First-principles data

| Formula | Space group | Functional | Average volume per atom [A^3/atom] |
|---|---|---|---|
| AlB3P4 | Imm2 | PBE+D3(BJ) | 16.8 |